Relaxed structures from a DFT study of InMe3 adsorbed on α-cristobalite SiO2(101) with 4.9 NH2 per nm²

They can include metastable forms and reference structures, such as a clean host or a free molecule. Learned potentials proposed many of the starting structures, and made any amorphous part.

A slab (C3H33InN8O56Si32), relaxed in r2SCAN+rVV10 with the first 40 atoms held:
133
Lattice="12.8567 0 0 -2.0524 12.6918 0 0 0 30" pbc="T T F"
H 7.08 2.814 5
H 3.353 5.987 5
H -0.375 9.16 5
H 8.755 12.333 5
H 1.73 0.184 5.474
H 10.859 3.357 5.474
H 7.132 6.53 5.474
H 3.405 9.703 5.474
O 5.86 1.102 6.332
O 2.133 4.275 6.332
O 11.262 7.448 6.332
O 7.535 10.621 6.332
Si 6.589 2.542 6.355
Si 2.862 5.715 6.355
Si -0.866 8.888 6.355
Si 8.264 12.061 6.355
Si 2.254 0.294 6.843
O 9.267 0.518 6.773
Si 11.383 3.467 6.843
O 5.539 3.691 6.773
Si 7.656 6.64 6.843
O 1.812 6.864 6.773
Si 3.929 9.813 6.843
O 10.941 10.037 6.773
O 0 2.816 6.898
O 9.129 5.989 6.898
O 5.402 9.162 6.898
O 1.675 12.335 6.898
Si 5.232 0.017 7.345
O 2.383 1.84 7.29
Si 1.505 3.19 7.345
O 11.512 5.013 7.29
Si 10.634 6.363 7.345
O 7.785 8.186 7.29
Si 6.907 9.536 7.345
O 4.058 11.358 7.29
O 7.806 2.577 7.414
O 4.078 5.75 7.414
O 0.351 8.923 7.414
O 9.48 12.096 7.414
Si 5.374 4.89 7.848
Si 10.779 11.241 7.846
Si 9.104 1.72 7.85
O 10.408 2.673 7.866
O 6.68 5.842 7.865
Si 1.651 8.065 7.855
O 2.954 9.021 7.865
O -0.773 12.193 7.864
O 5.257 0.659 8.82
O 1.541 3.821 8.827
O 10.64 6.984 8.838
O 6.967 10.164 8.83
O 8.897 1.147 9.346
O 5.142 4.307 9.334
O 10.579 10.67 9.34
O 1.474 7.505 9.362
Si 4.641 0.44 10.288
O 0.13 2.201 10.338
Si 0.933 3.604 10.301
Si 10.056 6.733 10.32
O 5.619 8.454 10.283
Si 6.341 9.899 10.288
O 1.815 11.713 10.329
O 9.286 5.311 10.35
O 3.626 1.64 10.636
O -0.072 4.823 10.632
O 5.281 11.077 10.604
O 9.036 7.922 10.721
Si 5.734 4.472 10.829
Si -1.725 10.866 10.847
Si 9.46 1.29 10.857
O 7.199 3.806 10.909
Si 2.009 7.693 10.88
O 10.937 0.659 10.974
O -0.259 10.21 10.996
O 3.484 7.064 11.063
O 5.872 6.029 11.24
O 9.556 2.835 11.328
O 2.107 9.248 11.309
O -1.593 12.419 11.271
O 5.861 0.469 11.355
Si 12.449 1.092 11.389
O 2.123 3.621 11.395
Si 8.699 4.208 11.386
O 11.253 6.775 11.404
Si 5.031 7.41 11.379
O 7.503 9.955 11.416
Si 1.259 10.625 11.395
Si 5.082 12.236 11.718
O 8.465 0.452 11.827
Si 3.433 2.758 11.804
Si -0.283 5.925 11.807
Si 8.83 9.104 11.811
O 10.106 10.102 11.835
O 4.744 3.711 11.862
O 1.009 6.903 11.88
N 5.198 8.121 12.929
N 1.493 11.299 12.948
N -0.209 1.732 12.956
N 8.825 4.847 12.967
H -0.405 2.72 13.09
H 8.343 5.727 13.116
H 1.27 12.283 13.078
N 4.71 11.502 13.247
N 3.199 2.011 13.315
N -0.534 5.176 13.314
H 6.153 8.127 13.282
N 8.541 8.402 13.347
H 5.044 10.536 13.296
H 3.689 11.444 13.339
H 2.236 1.918 13.616
H 11.36 5.087 13.616
H 12.293 1.2 13.738
H 8.568 4.2 13.706
H 4.584 7.766 13.65
H 9.275 7.784 13.671
H 1.19 10.772 13.755
H 7.155 2.202 13.861
H 3.814 2.233 14.082
H 0.086 5.363 14.084
H 8.342 9.071 14.085
H 8.882 2.059 14.236
H 7.807 11.3 14.252
C 7.875 1.925 14.636
C 7.327 11.231 15.234
In 5.55 12.519 15.219
H 7.021 10.196 15.414
H 7.736 2.588 15.493
H 8.061 11.502 15.994
H 2.918 12.465 16.047
H 3.673 10.925 16.483
C 3.822 12.006 16.456
H 3.937 12.355 17.483

A slab (C3H33InN8O56Si32), relaxed in r2SCAN+rVV10 with the first 40 atoms held:
133
Lattice="12.8567 0 0 -2.0524 12.6918 0 0 0 30" pbc="T T F"
H 7.08 2.814 5
H 3.353 5.987 5
H -0.375 9.16 5
H 8.755 12.333 5
H 1.73 0.184 5.474
H 10.859 3.357 5.474
H 7.132 6.53 5.474
H 3.405 9.703 5.474
O 5.86 1.102 6.332
O 2.133 4.275 6.332
O 11.262 7.448 6.332
O 7.535 10.621 6.332
Si 6.589 2.542 6.355
Si 2.862 5.715 6.355
Si -0.866 8.888 6.355
Si 8.264 12.061 6.355
Si 2.254 0.294 6.843
O 9.267 0.518 6.773
Si 11.383 3.467 6.843
O 5.539 3.691 6.773
Si 7.656 6.64 6.843
O 1.812 6.864 6.773
Si 3.929 9.813 6.843
O 10.941 10.037 6.773
O 0 2.816 6.898
O 9.129 5.989 6.898
O 5.402 9.162 6.898
O 1.675 12.335 6.898
Si 5.232 0.017 7.345
O 2.383 1.84 7.29
Si 1.505 3.19 7.345
O 11.512 5.013 7.29
Si 10.634 6.363 7.345
O 7.785 8.186 7.29
Si 6.907 9.536 7.345
O 4.058 11.358 7.29
O 7.806 2.577 7.414
O 4.078 5.75 7.414
O 0.351 8.923 7.414
O 9.48 12.096 7.414
Si 5.374 4.892 7.847
Si 10.78 11.24 7.847
Si 9.103 1.718 7.852
O 10.407 2.673 7.866
O 6.68 5.844 7.866
Si 1.652 8.066 7.85
O 2.955 9.021 7.864
O -0.774 12.193 7.864
O 5.256 0.647 8.828
O 1.544 3.825 8.823
O 10.652 6.981 8.839
O 6.952 10.166 8.829
O 8.898 1.145 9.349
O 5.141 4.324 9.341
O 10.579 10.667 9.341
O 1.471 7.5 9.351
Si 4.654 0.417 10.304
O 0.151 2.178 10.321
Si 0.937 3.593 10.296
O 9.271 5.298 10.312
Si 10.053 6.713 10.311
O 5.556 8.482 10.271
Si 6.317 9.916 10.286
O 1.804 11.701 10.334
O -0.08 4.799 10.631
O 5.282 11.102 10.627
O 3.644 1.624 10.658
O 9.027 7.902 10.701
Si 5.731 4.472 10.837
Si 9.463 1.287 10.858
O 7.195 3.807 10.913
Si 1.993 7.684 10.871
Si -1.726 10.848 10.85
O 10.943 0.659 10.969
O -0.261 10.19 11.001
O 3.471 7.048 11.051
O 9.565 2.837 11.32
O 5.875 6.034 11.263
Si 5.013 7.398 11.347
O 2.113 9.235 11.305
O -1.6 12.399 11.288
O 5.86 0.421 11.38
Si 12.458 1.084 11.381
O 2.132 3.616 11.382
Si 8.704 4.204 11.367
O 11.226 6.733 11.419
O 7.495 9.932 11.4
Si 1.258 10.612 11.402
Si 3.438 2.753 11.811
Si -0.294 5.899 11.809
O 0.978 6.902 11.848
Si 8.82 9.083 11.786
O 10.098 10.077 11.829
Si 5.101 12.229 11.791
O 8.476 0.476 11.855
O 4.742 3.718 11.868
N -0.193 1.744 12.938
N 8.838 4.861 12.94
N 5.249 8.022 12.956
N 1.484 11.265 12.959
H -0.381 2.735 13.069
H 8.282 5.695 13.1
H 4.933 8.989 13.069
H 1.313 12.257 13.101
H 6.255 8.036 13.158
N 3.2 2.026 13.332
N -0.505 5.154 13.32
N 8.509 8.358 13.311
N 4.852 11.467 13.294
H 2.227 1.927 13.6
H 9.214 7.701 13.624
H 3.879 11.366 13.564
H 12.337 1.219 13.736
H 8.642 4.223 13.702
H 11.413 5.124 13.692
H 2.634 5.434 13.651
H 1.167 10.736 13.758
H 0.199 5.29 14.033
H 3.752 2.364 14.107
H 8.309 8.991 14.076
H 5.419 11.723 14.086
H 6.236 4.883 14.347
H 1.818 6.772 14.483
C 2.602 6.018 14.573
In 4.532 6.953 14.989
C 6.237 5.593 15.177
H 7.185 6.137 15.179
H 2.355 5.348 15.402
H 3.784 9.528 15.659
H 5.518 9.355 15.966
H 6.176 5.025 16.108
C 4.549 8.86 16.063
H 4.348 8.729 17.128

A slab (C3H33InN8O56Si32), relaxed in r2SCAN+rVV10 with the first 40 atoms held:
133
Lattice="12.8567 0 0 -2.0524 12.6918 0 0 0 30" pbc="T T F"
H 7.08 2.814 5
H 3.353 5.987 5
H -0.375 9.16 5
H 8.755 12.333 5
H 1.73 0.184 5.474
H 10.859 3.357 5.474
H 7.132 6.53 5.474
H 3.405 9.703 5.474
O 5.86 1.102 6.332
O 2.133 4.275 6.332
O 11.262 7.448 6.332
O 7.535 10.621 6.332
Si 6.589 2.542 6.355
Si 2.862 5.715 6.355
Si -0.866 8.888 6.355
Si 8.264 12.061 6.355
Si 2.254 0.294 6.843
O 9.267 0.518 6.773
Si 11.383 3.467 6.843
O 5.539 3.691 6.773
Si 7.656 6.64 6.843
O 1.812 6.864 6.773
Si 3.929 9.813 6.843
O 10.941 10.037 6.773
O 0 2.816 6.898
O 9.129 5.989 6.898
O 5.402 9.162 6.898
O 1.675 12.335 6.898
Si 5.232 0.017 7.345
O 2.383 1.84 7.29
Si 1.505 3.19 7.345
O 11.512 5.013 7.29
Si 10.634 6.363 7.345
O 7.785 8.186 7.29
Si 6.907 9.536 7.345
O 4.058 11.358 7.29
O 7.806 2.577 7.414
O 4.078 5.75 7.414
O 0.351 8.923 7.414
O 9.48 12.096 7.414
Si 5.374 4.893 7.848
Si 10.779 11.24 7.847
Si 9.103 1.719 7.852
O 10.407 2.673 7.866
O 6.682 5.844 7.866
Si 1.65 8.065 7.852
O 2.955 9.017 7.865
O -0.774 12.193 7.864
O 5.26 0.654 8.823
O 1.535 3.829 8.822
O 10.66 6.979 8.839
O 6.96 10.164 8.83
O 5.142 4.335 9.344
O 10.579 10.662 9.34
O 8.899 1.149 9.351
O 1.458 7.498 9.354
Si 4.653 0.391 10.292
O 0.166 2.169 10.328
Si 0.95 3.585 10.301
O 9.314 5.286 10.332
Si 10.08 6.71 10.317
O 5.591 8.444 10.254
Si 6.331 9.889 10.284
O 1.817 11.667 10.291
O 5.279 11.058 10.636
O 3.62 1.575 10.657
O -0.074 4.779 10.661
O 9.045 7.888 10.712
Si 5.734 4.457 10.842
Si -1.718 10.836 10.847
Si 9.463 1.278 10.863
O 7.211 3.817 10.896
Si 2.003 7.676 10.868
O 10.947 0.658 10.967
O 3.482 7.041 11.017
O -0.252 10.18 10.986
O 9.556 2.822 11.348
O 5.859 6.01 11.313
Si 5.017 7.388 11.344
O 2.119 9.223 11.31
O -1.597 12.387 11.285
O 5.864 0.397 11.362
Si 12.465 1.072 11.381
O 2.162 3.613 11.366
Si 8.712 4.201 11.374
O 11.263 6.745 11.416
O 7.502 9.909 11.405
Si 1.268 10.605 11.389
O 8.477 0.448 11.846
Si 3.444 2.715 11.803
Si -0.269 5.898 11.822
Si 8.832 9.069 11.797
O 10.11 10.062 11.829
Si 5.101 12.203 11.782
O 4.769 3.649 11.851
O 1.021 6.875 11.87
N -0.181 1.721 12.942
N 8.83 4.862 12.949
N 5.214 8.07 12.936
N 1.505 11.285 12.924
H 4.988 9.07 12.978
H -0.356 2.711 13.085
H 8.352 5.745 13.09
H 1.332 12.273 13.083
H 6.198 8.003 13.209
N 3.195 1.974 13.319
N -0.489 5.175 13.347
N 8.526 8.346 13.323
N 4.853 11.447 13.292
H 2.21 1.799 13.504
H 3.872 11.346 13.54
H 12.359 1.189 13.739
H 8.597 4.241 13.713
H 3.048 5.137 13.719
H 11.417 5.108 13.684
H 9.283 7.78 13.688
H 1.307 10.736 13.749
H 3.592 2.468 14.108
H 0.162 5.381 14.089
H 1.865 8.565 14.122
H 8.213 8.96 14.065
H 5.385 11.769 14.086
H 4.607 4.644 14.396
C 3.705 5.227 14.586
In 4.173 7.321 14.97
C 2.463 8.686 15.028
H 2.789 9.724 15.113
H 3.192 4.801 15.453
H 6.822 7.248 15.789
H 1.828 8.46 15.887
H 6.214 8.907 15.952
C 5.969 7.852 16.108
H 5.837 7.702 17.181

A slab (C3H33InN8O56Si32), relaxed in r2SCAN+rVV10 with the first 40 atoms held:
133
Lattice="12.8567 0 0 -2.0524 12.6918 0 0 0 30" pbc="T T F"
H 7.08 2.814 5
H 3.353 5.987 5
H -0.375 9.16 5
H 8.755 12.333 5
H 1.73 0.184 5.474
H 10.859 3.357 5.474
H 7.132 6.53 5.474
H 3.405 9.703 5.474
O 5.86 1.102 6.332
O 2.133 4.275 6.332
O 11.262 7.448 6.332
O 7.535 10.621 6.332
Si 6.589 2.542 6.355
Si 2.862 5.715 6.355
Si -0.866 8.888 6.355
Si 8.264 12.061 6.355
Si 2.254 0.294 6.843
O 9.267 0.518 6.773
Si 11.383 3.467 6.843
O 5.539 3.691 6.773
Si 7.656 6.64 6.843
O 1.812 6.864 6.773
Si 3.929 9.813 6.843
O 10.941 10.037 6.773
O 0 2.816 6.898
O 9.129 5.989 6.898
O 5.402 9.162 6.898
O 1.675 12.335 6.898
Si 5.232 0.017 7.345
O 2.383 1.84 7.29
Si 1.505 3.19 7.345
O 11.512 5.013 7.29
Si 10.634 6.363 7.345
O 7.785 8.186 7.29
Si 6.907 9.536 7.345
O 4.058 11.358 7.29
O 7.806 2.577 7.414
O 4.078 5.75 7.414
O 0.351 8.923 7.414
O 9.48 12.096 7.414
Si 9.103 1.72 7.85
Si 10.777 11.239 7.848
O 10.409 2.673 7.865
Si 5.375 4.891 7.85
O 6.68 5.845 7.866
Si 1.647 8.065 7.859
O 2.955 9.015 7.866
O -0.774 12.191 7.865
O 5.261 0.661 8.823
O 1.576 3.817 8.821
O 10.669 7.007 8.82
O 6.94 10.164 8.829
O 5.163 4.319 9.346
O 10.561 10.673 9.344
O 8.895 1.164 9.35
O 1.446 7.529 9.381
Si 4.65 0.433 10.294
Si 0.95 3.638 10.288
O 9.268 5.39 10.337
Si 10.053 6.804 10.291
O 5.517 8.553 10.338
Si 6.323 9.958 10.301
O 1.812 11.709 10.309
O 0.113 2.256 10.351
O -0.002 4.917 10.543
O 3.627 1.636 10.643
O 9.054 8.023 10.622
O 5.324 11.183 10.626
Si -1.735 10.875 10.847
Si 9.457 1.354 10.855
Si 5.726 4.505 10.851
Si 1.993 7.715 10.892
O 10.929 0.709 10.979
O 7.202 3.87 10.976
O -0.268 10.217 10.976
O 3.456 7.063 11.057
O -1.606 12.439 11.245
O 9.572 2.912 11.283
O 5.825 6.063 11.266
O 5.841 0.453 11.385
Si 12.448 1.117 11.381
O 2.13 3.644 11.391
Si 8.718 4.285 11.386
O 11.256 6.822 11.374
Si 5.001 7.449 11.404
O 2.082 9.261 11.355
O 7.505 9.964 11.403
Si 1.24 10.653 11.396
Si 3.433 2.762 11.8
Si -0.308 5.934 11.765
Si 8.835 9.125 11.8
Si 5.11 12.298 11.792
O 8.459 0.578 11.866
O 4.739 3.721 11.871
O 0.989 6.938 11.945
O 10.121 10.114 11.867
N 8.919 4.942 12.95
N 1.423 11.362 12.927
N -0.186 1.738 12.955
N 5.279 8.078 12.964
H 1.254 12.358 13.039
H 12.416 2.714 13.09
H 8.718 5.933 13.068
H 5.097 9.069 13.106
N -0.644 5.068 13.184
N 3.175 2.023 13.314
N 8.616 8.367 13.305
N 4.875 11.561 13.306
H 11.237 5.057 13.464
H 2.196 1.934 13.569
H 7.662 8.285 13.634
H -1.055 8.546 13.592
H 3.923 11.509 13.644
H 12.344 1.182 13.732
H 8.55 4.421 13.733
H 4.913 7.559 13.75
H 1.138 10.854 13.751
H 2.289 5.054 13.925
H -0.008 5.043 13.964
H 9.282 8.52 14.047
H 3.124 9.534 14.018
H 3.722 2.342 14.099
H 5.53 11.725 14.053
In 1.285 7.539 14.577
C -0.786 8.203 14.595
C 2.095 5.534 14.887
H 11.391 7.399 14.876
C 2.768 9.098 14.948
H -0.905 9.038 15.289
H 3.046 5.625 15.416
H 1.453 4.875 15.478
H 3.619 8.682 15.491
H 2.331 9.893 15.557

The free adsorbate (C3H9In), relaxed in r2SCAN+rVV10:
13
C3H9In
In -0.002 -0.014 -0.005
C 1.641 -1.411 -0.238
H 2.456 -1.127 0.431
H 2.029 -1.378 -1.257
H 1.344 -2.432 -0.003
C -1.819 -0.602 1.024
H -1.722 -0.365 2.086
H -1.997 -1.674 0.935
H -2.684 -0.062 0.64
C 0.175 2 -0.792
H -0.242 2.728 -0.095
H 1.211 2.262 -1.003
H -0.392 2.073 -1.723
